Calculations on ZnLa2BaO5 (I4/mcm) with DFT-r2SCAN yield a calculated density of 6.74 g cm⁻³, a formation energy with respect to competing phases of -18 meV per atom and a cohesive energy of the solid of 5.91 eV atom⁻¹. With DFT-r2SCAN, we obtain for SnGaNi2Mn5 (P3m1) a calculated density of 7.63 g cm⁻³, a formation energy with respect to competing phases of 55 meV per atom, a cohesive energy of the solid of 3.66 eV atom⁻¹ and a total DOS at the Fermi energy of 0.54 per eV per atom. With DFT-r2SCAN, we obtain for CsCoF3 (R-3m) a calculated density of 5.00 g cm⁻³, a formation energy with respect to competing phases of -26 meV per atom and a cohesive energy of the solid of 4.19 eV atom⁻¹. Calculations on HfLi2O3 (C2/c) with DFT-r2SCAN yield a calculated density of 6.69 g cm⁻³, a formation energy with respect to competing phases of -23 meV per atom and a cohesive energy of the solid of 6.01 eV atom⁻¹. When HfLi2O3 (Cc) is measured, the density is 6.54 g/cm³ (directly measured, not X-ray density). Calculations on TlRu2Mn4Te2 (I4/mmm) with DFT-r2SCAN yield a calculated density of 7.96 g cm⁻³, a formation energy with respect to competing phases of 49 meV per atom, a cohesive energy of the solid of 3.84 eV atom⁻¹ and a total DOS at the Fermi energy of 0.40 per eV per atom. With r²SCAN+rVV10, we obtain for MnLaAsO (R-3m) a calculated density of 6.02 g cm⁻³, a formation energy with respect to competing phases of 95 meV per atom and a cohesive energy of the solid of 5.53 eV atom⁻¹. Calculations on ReTa (Pm-3m) with DFT-r2SCAN yield a calculated density of 18.84 g cm⁻³, a formation energy with respect to competing phases of -107 meV per atom, a cohesive energy of the solid of 8.26 eV atom⁻¹ and a total DOS at the Fermi energy of 0.21 per eV per atom. Calculations on Th2CBr (P6_3/mmc) with DFT-r2SCAN yield a calculated density of 9.88 g cm⁻³, a formation energy with respect to competing phases of 30 meV per atom, a cohesive energy of the solid of 6.15 eV atom⁻¹ and a total DOS at the Fermi energy of 0.61 per eV per atom. Calculations on rhombohedral FeF3 (R-3c) with r²SCAN+U yield a calculated density of 3.66 g cm⁻³. As measured, it has a density of 3.52 g/cm³ (D0_12). With DFT-r2SCAN, we obtain for FeMnLaO6 (P312) a calculated density of 5.29 g cm⁻³, a formation energy with respect to competing phases of -38 meV per atom and a cohesive energy of the solid of 5.50 eV atom⁻¹. Calculations on Mn2La2O3Se2 (I4/mmm) with DFT-r2SCAN yield a calculated density of 6.09 g cm⁻³, a formation energy with respect to competing phases of -7 meV per atom and a cohesive energy of the solid of 5.64 eV atom⁻¹. Calculations on anti-Ruddlesden-Popper Ca4Sb2O (I4/mmm) with r²SCAN+rVV10 yield a calculated density of 3.95 g cm⁻³, a formation energy with respect to competing phases of -84 meV per atom and a cohesive energy of the solid of 4.35 eV atom⁻¹.